Simulation summary

| Crystal | System | Method | Remark | Result |
|---|---|---|---|---|
| P63mc GaN(11-20) on Cmcm Ta3N5(110) | - | r2SCAN+rVV10 with HSE06 band edges | - | valence-band offset (film minus the substrate) 0.18 eV; conduction-band offset (film minus the substrate) 1.15 eV |
| EuSi₂ on 4H-SiC(0001̄) | - | r2SCAN with HSE06 band edges | this method failed its lab check | Schottky barrier Φn 2.05 eV; Schottky barrier Φp 1.08 eV |
| W on ZnSe(001) | - | r2SCAN | - | interface energy E_int 2.15 J/m² |
| Pa-3 CuS2(100) on I4mm Pb2ZrTiO6(110) [perovskite (100)] | - | r2SCAN+rVV10 with HSE06 band edges | this method failed a lab check: a barrier's change between two metals on one substrate | Schottky barrier Φp 0.35 eV |
| Sb on 6H-SiC(0001̄) | - | r2SCAN | - | interface energy E_int 1.49 J/m² |
| Rh(100) on top of PdS₂(001) | - | r2SCAN+rVV10 | this method failed a lab check: work of separation | work per unit area to separate the interface into two free surfaces 2.18 J/m² |
| K(110) on Ca-ended CaZrO3(010) (orthorhombic perovskite structure) | - | r2SCAN+rVV10 | - | interlayer distance at the interface 2.60 Å |
| film of a-Zr₀.₈Sr₀.₂O₁.₁N₀.₄₇ on GaN | - | r2SCAN with hybrid band edges | a learned potential made the glass; this method failed a lab check: barrier for electrons | electron injection barrier 1.219 eV |
| Ca(100) on top of NbRuSb(100) | - | r2SCAN+rVV10 | this method failed a lab check: work of separation | work per unit area to separate the interface into two free surfaces 2.10 J/m² |
| Si₃Ge(112) [diamond structure (110)] on top of Y₂O₃(110) | - | r2SCAN+rVV10 | - | work per unit area to separate the interface into two free surfaces 1.93 J/m²; shortest interfacial contact distance 1.68 Å; interface dipole potential step ΔV 2.71 eV |
| a-SiO₂ with a Hf₃Ni metal gate | - | r2SCAN | a learned potential made the glass | eWF 3.659 eV; vacuum WF of the gate electrode with the dielectric removed 3.488 eV; work of separation with slabs frozen at the interface geometry 3.098 J/m² |
| a-SiO₂ with a Sc₃Be metal gate | - | r2SCAN | a learned potential made the glass | eWF 3.435 eV; vacuum WF of the gate electrode with the dielectric removed 3.062 eV; work of separation with slabs frozen at the interface geometry 4.360 J/m² |
| Ta₂Co on Si(100) | - | r2SCAN with HSE06 band edges | this method failed its lab check | Schottky barrier Φn 0.48 eV; Schottky barrier Φp 0.64 eV |
| a-ZrO₂ with a crystalline IrRu metal gate, with 4.5 O/nm² at the interface | - | r2SCAN with HSE06 band edges | a learned potential made the glass; doubtful | Schottky barrier Φp 2.774 eV |
| Sb in place of Ge or Si at the interface of NiSi0.5Ge0.5(010) on Si0.5Ge0.5(001) | 0.81×10¹⁴ per cm² | r2SCAN | the reference site may not be converged; an idealized interface; this method failed its lab check | E(solute at interface) − E(solute in bulk Si₀.₅Ge₀.₅) -0.75 eV; E(solute at interface) − E(solute in bulk NiSi₀.₅Ge₀.₅) -0.61 eV |
| GaP/In0.1875Al0.8125As0.625P0.375 on GaP0.8125Sb0.1875(001) | - | HSE06 + SOC | - | conduction-band offset (second layer minus the first layer) -0.117 eV; valence-band offset (first layer minus the second layer) 0.121 eV; theoretical Eg(first layer) 1.857 eV; theoretical Eg(second layer) 1.862 eV |